gaseous Rh(Me-amd)(CO)2, name: dicarbonyl(N,N'-dimethylacetamidinato)rhodium
functional: ωB97M-V//ωB97X-D3(BJ)
Rh 4d component of the MO hosting the attached electron after geometry relaxation of the anion: 32 %
C 2p component of the MO hosting the attached electron after geometry relaxation of the anion: 29 %
O 2p component of the MO hosting the attached electron after geometry relaxation of the anion: 11 %
C 2s component of the MO hosting the attached electron after geometry relaxation of the anion: 10 %
N 2p component of the MO hosting the attached electron after geometry relaxation of the anion: 5 %
proportion of the additional electron's orbital in the relaxed negative ion not described by the free atoms' occupied shells: 8 %

gaseous Rh(acac)2, name: bis(acetylacetonato)rhodium
functional: ωB97M-V//ωB97X-D3(BJ)
Rh 4d component of the MO hosting the attached electron after geometry relaxation of the anion: 81 %
Rh 5s component of the MO hosting the attached electron after geometry relaxation of the anion: 14 %
r_rms (added-electron orbital, anion at its optimized geometry): 1.3 Å

gaseous RhMeF2, name: difluoro(methyl)rhodium
functional: ωB97M-V//ωB97X-D3(BJ)
Rh 4d component of the MO hosting the attached electron after geometry relaxation of the anion: 79 %
F 2p component of the MO hosting the attached electron after geometry relaxation of the anion: 10 %
Rh 5s component of the MO hosting the attached electron after geometry relaxation of the anion: 6 %
r_rms (added-electron orbital, anion at its optimized geometry): 1.2 Å

gaseous RhCp(CNMe), name: (cyclopentadienyl)(methyl isocyanide)rhodium
functional: ωB97M-V//ωB97X-D3(BJ)
Rh 4d component of the MO hosting the attached electron after geometry relaxation of the anion: 47 %
C 2p component of the MO hosting the attached electron after geometry relaxation of the anion: 27 %
Rh 5s component of the MO hosting the attached electron after geometry relaxation of the anion: 17 %
r_rms (added-electron orbital, anion at its optimized geometry): 1.9 Å

gaseous RhBr2, name: rhodium dibromide
functional: ωB97M-V//ωB97X-D3(BJ)
Rh 4d component of the MO hosting the attached electron after geometry relaxation of the anion: 62 %
Rh 5s component of the MO hosting the attached electron after geometry relaxation of the anion: 25 %
Br 4p component of the MO hosting the attached electron after geometry relaxation of the anion: 12 %
r_rms (added-electron orbital, anion at its optimized geometry): 1.5 Å

gaseous RhCp(SMe2), name: (cyclopentadienyl)(dimethyl sulfide)rhodium
functional: ωB97M-V//ωB97X-D3(BJ)
Rh 4d component of the MO hosting the attached electron after geometry relaxation of the anion: 55 %
C 2p component of the MO hosting the attached electron after geometry relaxation of the anion: 24 %
Rh 5s component of the MO hosting the attached electron after geometry relaxation of the anion: 8 %
S 3p component of the MO hosting the attached electron after geometry relaxation of the anion: 7 %
proportion of the additional electron's orbital in the relaxed negative ion not described by the free atoms' occupied shells: 4 %
r_rms (added-electron orbital, anion at its optimized geometry): 1.9 Å

gaseous Rh(PF3)4, name: tetrakis(trifluorophosphine)rhodium
functional: ωB97M-V//ωB97X-D3(BJ)
Rh 4d component of the MO hosting the attached electron after geometry relaxation of the anion: 44 %
P 3p component of the MO hosting the attached electron after geometry relaxation of the anion: 24 %
P 3s component of the MO hosting the attached electron after geometry relaxation of the anion: 14 %
F 2p component of the MO hosting the attached electron after geometry relaxation of the anion: 10 %
proportion of the additional electron's orbital in the relaxed negative ion not described by the free atoms' occupied shells: 6 %
r_rms (added-electron orbital, anion at its optimized geometry): 1.8 Å

gaseous RhCp(C2Me2), name: (2-butyne)(cyclopentadienyl)rhodium
functional: ωB97M-V//ωB97X-D3(BJ)
Rh 4d component of the MO hosting the attached electron after geometry relaxation of the anion: 57 %
C 2p component of the MO hosting the attached electron after geometry relaxation of the anion: 40 %
r_rms (added-electron orbital, anion at its optimized geometry): 1.9 Å